{"compound": "Pb2ThZrO6", "space_group": "P4bm", "method": "HSE06", "computed minimum vertical gap between the valence and conduction bands [eV]": 3.71, "D_calc [g cm⁻³]": 8.17, "E_hull (compound itself excluded from the hull) [meV atom⁻¹]": 57}